{"compound": "BSbO4", "space_group": "I41/amd", "system": "(110) surface, 6.7 Å film", "method": "HSE06@PBE", "calculated band gap [eV]": 3.29}
{"compound": "KRbZrF6", "space_group": "#164", "method": "r²SCAN", "E_f [eV/atom]": -3.68}